DFT results

Formula; Space group; Functional; Result
tetragonal Hg5Mn2; #127; r2SCAN meta-GGA; ρ × λ (worst axis) 25.8 ×10⁻¹⁶ Ω m²
Ba2Ag7In; P-4m2; r2SCAN meta-GGA; ρ × λ (worst axis) 27.5 ×10⁻¹⁶ Ω m²
hexagonal CoMnGe; #189; r2SCAN meta-GGA; "ρ × λ (worst axis) 26.1 ×10⁻¹⁶ Ω m²; transport spin polarization 90 %"
orthorhombic Ag2Mg9Y3; #71; r2SCAN meta-GGA; ρ × λ (worst axis) 20.7 ×10⁻¹⁶ Ω m²
Sc3ZrC2Se2; P3m1; r2SCAN meta-GGA; ρ × λ (worst axis) 338 ×10⁻¹⁶ Ω m²
orthorhombic PtY3N; #63; r2SCAN meta-GGA; "ρ × λ (worst axis) 61.9 ×10⁻¹⁶ Ω m²; transport spin polarization 19 %"
monoclinic Al3Pd2Y2; #12; r2SCAN meta-GGA; ρ × λ (worst axis) 28.1 ×10⁻¹⁶ Ω m²
orthorhombic Ir2Sr3Sb3; #63; r2SCAN+rVV10; ρ × λ (worst axis) 49.3 ×10⁻¹⁶ Ω m²
Ca8PdGa2; C2/m; r2SCAN meta-GGA; ρ × λ (worst axis) 40.5 ×10⁻¹⁶ Ω m²
orthorhombic Co5Si; #65; r2SCAN meta-GGA; "ρ × λ (worst axis) 14.8 ×10⁻¹⁶ Ω m²; transport spin polarization 37 %"
Y8Si3Te3S; R-3m; r2SCAN+rVV10; ρ × λ (worst axis) 49.5 ×10⁻¹⁶ Ω m²
tetragonal PdRh3La2Sb4; #115; r2SCAN meta-GGA; ρ × λ (worst axis) 30.0 ×10⁻¹⁶ Ω m²
monoclinic SnZr4Te5; #12; r2SCAN+rVV10; ρ × λ (worst axis) 66.3 ×10⁻¹⁶ Ω m²
ScCuGe; P-62m; r2SCAN meta-GGA; ρ × λ (worst axis) 81.2 ×10⁻¹⁶ Ω m²
tetragonal IrLaC; #131; r2SCAN meta-GGA; ρ × λ (worst axis) 37.0 ×10⁻¹⁶ Ω m²
tetragonal Al3TiHf12; #123; r2SCAN meta-GGA; ρ × λ (worst axis) 28.4 ×10⁻¹⁶ Ω m²